Computed values

r2SCAN+rVV10 run on cubic potassium bromide (KBr) (Pm-3m, No. 221), at T = 300 K finished: cubic anharmonic force as a percentage of the harmonic force at classical thermal displacements = 25, four-phonon percentage of the total scattering rate of heat-carrying phonons = 26, 100 × κC/(κP + κC) = 7
r2SCAN+U run on Zn2Mn3O8 (P63mc), at 300 K finished: cubic anharmonic force as a percentage of the harmonic force at classical thermal displacements = 14, four-phonon percentage of the total scattering rate of heat-carrying phonons = 4, 100 × κC/(κP + κC) = 3